Calculated properties

[r2SCAN meta-GGA] LaIrPtSi₂ (P4/nmm, no. 129): formation energy per atom = -1.2 eV/atom
[HSE06 hybrid DFT] Ti₂Pt₂Cu₂InAl (P4̄m2, no. 115), W_Ti (14-fold site), 1 out of 8 (remark: doubtful): mean density of states in a window of roughly ±0.4 eV centred on E_F = 0.218 states/eV per atom
[r2SCAN meta-GGA] Ta₂W₂Mo(101̄1) surface (R3̄m, no. 166), thickness t = 11.3 Å: mean nearest-neighbour (NN) spacing = 2.663 angstrom, extent of the slab's atomic coordinates along the surface normal = 10.11 angstrom, minimum atomic pair distance r_min = 2.542 angstrom
[r2SCAN meta-GGA] SrRhGa (P4/nmm): unit-cell parameter a = 4.400 angstrom, lattice parameter c = 7.415 angstrom, mass density = 6.021 g cm⁻³, mean nearest-neighbour (NN) spacing = 2.726 angstrom, minimum atomic pair distance r_min = 2.510 angstrom